| formula | symmetry | case | method | remark | result |
|---|---|---|---|---|---|
| ordered Cs1.5Na0.5AuAs | Pm, no. 6 | - | r2SCAN+rVV10 | - | quadrupole coupling size (Au) 688 MHz; highest NQR line (Au) 345 MHz |
| Hf3O3N2 | Cm, no. 8 | niobium incorporated on the hafnium sublattice, at (0.73, 0, 0.88) on Wyckoff site 2a, growth optimized to form this defect | r2SCAN with HSE06 band edges | further charges may be stable | formation energy with Fermi level at valence band top (charge +1) -1.86 eV; formation energy with Fermi level at valence band top (charge 0) 1.48 eV; formation energy with Fermi level at valence band top (charge -1) 5.02 eV; formation energy with Fermi level at valence band top (charge -2) 9.12 eV; formation energy with Fermi level at valence band top (charge -3) 13.17 eV |
| LaOsSi3 (lanthanum osmium silicide) | I4mm, no. 107 | - | DFT (r2SCAN) | - | field gradient Vzz (Os) -6.26 ×10²¹ V/m²; field gradient's asymmetry (Os) 0.00 |
| ordered PbZr0.5Ti0.5O3 | P4mm, no. 99 | aluminum incorporated on the titanium sublattice, Δμ at the growth limit of lowest defect ΔHf | r2SCAN with HSE06 band edges | further charges may be stable | formation energy with Fermi level in mid gap 0.26 eV |
| CuC4N2H4Cl2 | C2/m, no. 12 | at T = 300 K | r2SCAN+rVV10 | - | median speed (heat carriers along the worst direction) 1.6 km/s; median lifetime (heat carriers along the worst direction) 5.6 ps |
| Ti3IrO (titanium iridium oxide) | Cmcm, no. 63 | recoil-free γ-ray resonance absorption by iridium-193 | DFT (r2SCAN) | - | quadrupole splitting (Ir) 3.81 mm/s; field gradient Vzz (Ir) 23.1 ×10²¹ V/m²; field gradient's asymmetry (Ir) 0.67 |
| Ba-Y-Ga compound BaYGa | Cmcm, no. 63 | - | r2SCAN+rVV10 | - | states at Fermi level 0.57 per eV per atom; unenhanced Sommerfeld coefficient 4.02 mJ/(mol K²) |
| Y2IrB6 | Pbam | - | DFT (r2SCAN) | - | field gradient Vzz (Ir) -8.15 ×10²¹ V/m²; field gradient's asymmetry (Ir) 0.15; quadrupole coupling size (Ir) 161 MHz; highest NQR line (Ir) 80.8 MHz |
| tetragonal KHF2 | - | barium incorporated on the potassium sublattice, Δμ at the growth limit of lowest defect ΔHf | r2SCAN with HSE06 band edges | further charges may be stable | formation energy with Fermi level in mid gap 0.41 eV |
| Na4CdU3N8 (sodium cadmium uranium nitride) | R-3m, no. 166 | nickel incorporated on the uranium sublattice, host decomposition products as atomic reservoirs | r2SCAN with HSE06 band edges | - | formation energy with Fermi level at valence band top (charge +1) 1.82 eV; formation energy with Fermi level at valence band top (charge 0) 2.61 eV; formation energy with Fermi level at valence band top (charge -1) 4.13 eV; formation energy with Fermi level at valence band top (charge -3) 7.42 eV; formation energy with Fermi level at valence band top (charge -4) 8.72 eV |
| Ba2SrBN3 | P4/mmm, no. 123 | positive charge carriers (holes) | HSE06 + spin-orbit coupling | - | Seebeck coefficient at 900 K (doping 1e+18 per cm³) 791 μV/K; Seebeck coefficient at 900 K (doping 1e+19 per cm³) 593 μV/K; Seebeck coefficient at 900 K (doping 1e+20 per cm³) 395 μV/K; Seebeck coefficient at 900 K (doping 1e+21 per cm³) 205 μV/K |
| Pt-Au-In-Bi compound PtAu2In2Bi2 | C2/m, no. 12 | - | r2SCAN+rVV10 | - | field gradient Vzz (Pt) -10.4 ×10²¹ V/m²; field gradient's asymmetry (Pt) 0.53; field gradient Vzz (Au) -18.9 ×10²¹ V/m²; field gradient's asymmetry (Au) 0.34; quadrupole coupling size (Au) 250 MHz; highest NQR line (Au) 128 MHz |
| CaB4O6F2 | P-1, no. 2 | at T = 300 K | DFT (r2SCAN) | - | lattice thermal conductivity (a) 3.0 W/(m K); lattice thermal conductivity (b) 3.3 W/(m K); lattice thermal conductivity (c) 1.4 W/(m K) |
| Na2Ga2GeO6 | C2/m, no. 12 | aluminum incorporated on the germanium sublattice, Δμ at the growth limit of lowest defect ΔHf | r2SCAN with HSE06 band edges | further charges may be stable | formation energy with Fermi level in mid gap 0.64 eV |
| Pd(NO3)2 | P21/c | Gd on Pd's site, in equilibrium with the phases into which the crystal would decompose | r2SCAN+rVV10 with HSE06 band edges | - | formation energy with Fermi level in mid gap 2.53 eV |
| BaAl(BO3)F2 | P-62c, no. 190 | europium incorporated on the barium sublattice, Δμ at the growth limit of lowest defect ΔHf | r2SCAN with HSE06 band edges | - | formation energy with Fermi level in mid gap 0.49 eV |
| Hf-Mo-Fe compound HfMo3Fe8 | P3m1, no. 156 | - | r2SCAN + spin-orbit coupling | - | magnetic anisotropy constant 0.36 MJ/m³; magnetic anisotropy energy 0.046 meV per magnetic atom; magnetic anisotropy field 0.61 T; magnetic hardness parameter 0.45; bound on the energy product 427 kJ/m³ |
| KMnPuTe3 (potassium manganese plutonium telluride) | P21/m, no. 11 | - | r2SCAN+rVV10 | - | theoretical band gap with spin-orbit coupling 0.60 eV |
| I4/mcm Ba3SiO5(112) on Fm-3m PbS(110) | - | - | r2SCAN+rVV10 with HSE06 band edges | this method missed its lab check | conduction offset (film less substrate) 3.23 eV |
| KAgCO3 | Ibca, no. 73 | at T = 300 K | DFT (r2SCAN) | - | four phonon percent of heat carrying phonons scattering 18; tunnelling percent of conductivity 15 |
| C28H16N4O2S2 | P-1, no. 2 | - | r2SCAN+rVV10 shifted to the HSE06 gap | - | refractive index at 589 nm 1.62 |
| NdB3O6 | C2/c | interstitial Nd | r2SCAN with HSE06 band edges | - | unpaired electrons outside 4f shells (charge +1) 2 |
| Y-Pt-Cu-Al compound Y2PtCu3Al4 | P-4m2, no. 115 | - | DFT (r2SCAN) | - | field gradient Vzz (Pt) -13.3 ×10²¹ V/m²; field gradient's asymmetry (Pt) 0.00 |
| SrNb2O6 | P21/c | Mn on Nb's site, site 4e at 0.01 0.53 0.14 | r2SCAN with HSE06 band edges | - | transition level above valence band (+2/+1) 0.92 eV; transition level below conduction band (+2/+1) 3.62 eV; transition level above valence band (0/-1) 1.41 eV; transition level below conduction band (0/-1) 3.13 eV |